First-principles data

r²SCAN gives an In atom (bonded to 7 O; to 6 O without the defect; 2.57 Å from the defect) at interstitial H (charge -1; as a hydroxyl; nearest metals In at 2.6 Å, Zn at 2.6 Å, Ga at 2.7 Å, In at 2.7 Å and In at 2.7 Å) in InGaZnO4 in the amorphous state (remark: such values missed their lab check, which had only other elements; a learned potential made the glass; metals trap two of the electrons, and in HSE06 such forms are almost never as stable as charge +1) a quadrupole coupling C_Q of ¹¹⁵In of -287 MHz and a field-gradient asymmetry η of 0.88.